Calculated properties

bare Pt(111), reaction AlMe2(OiPr) → AlMe(OiPr)* + Me* (dissociative adsorption), 1.07 nm² cell by rev-vdW-DF2//r2SCAN+rVV10 (remark: r2SCAN+rVV10 missed its lab check on barriers; a higher saddle may lie on the way; a lower path may exist; its electronic state is in doubt; the saddle covers only a later part of the step; the saddle covers only part of the step) => reverse reaction barrier 0.39 eV
regular Si-O bond near the Si4O5N2/Si(001) interface, 1.4 Å into the amorphous Si4O5N2 from interface 1, total charge 0, reaction: among the atoms of Si-O + H2, a step that breaks H-H and forms Si-H and O-H by r2SCAN meta-GGA (remark: one path at one site in one model; a more direct path may be much lower; the products have a lower arrangement; not checked against measurements) => activation energy of the reverse reaction 1.15 eV
hydroxylated α-cristobalite SiO2(101) (4.9 OH/nm², single silanols), etch step (*O)SiF3 + HCl(g) + NH3(g) → *OH + NH3(g) + SiClF3(g) (HCl breaking the last Si-O back bond, with NH3 as the proton's relay; once the site has reacted with 2 HF), 1.63 nm² cell by RPBE//r2SCAN+rVV10 (remark: r2SCAN+rVV10 missed its lab check on barriers; a higher saddle may lie on the way; the saddle covers only a later part of the step; the saddle covers only part of the step) => reverse barrier height measured from the adsorbed product state 0.82 eV
Si0.5Ge0.5(100)-(2×1), with one Cl on each dimer atom, etch step (*Si)GeCl3 → *SiCl + GeCl2(g) (GeCl2 leaving; once the site has reacted with 2 Cl2), at the Ge that starts bonded to Cl at 2.18, Cl at 2.18, Cl at 2.20, Cl at 2.77 and Si at 2.53 Å, whose 2.18 Å bond breaks, whose 2.53 Å bond breaks, 1.22 nm² cell by rev-vdW-DF2//r2SCAN+rVV10 (remark: r2SCAN+rVV10 missed its lab check on barriers; a lower path may exist; includes the strain of a crowded layer; may include the relief of strain in an etched pit; one random arrangement of the alloy; other bonds change too) => reverse barrier height measured from the adsorbed product state 1.08 eV